- VPt2S6 (C2/m): LDA calculated band gap 0.00 eV
- In2GaAl3N6 (Cm), +0.75% equibiaxial strain in (001): HSE06@PBE calculated band gap 2.52 eV
- orthorhombic BaTiO3: GW (G₀W₀@PBE) calculated band gap 3.63 eV; vs experimental value: BaTiO3 (tetragonal, P4mm): band gap 3.2 eV
- ordered Ge1.5Si1.5N4 (Pm): PBE calculated band gap 3.08 eV